First-principles data

Task: estimate the sX-LDA result for Cs2TaVCl12 [P2/m] (remark: doubtful: it includes the strain energy of another functional's geometry).
Answer: mixing energy relative to CsVCl6 and CsTaCl6 in the C2/m structure 1.099 meV atom⁻¹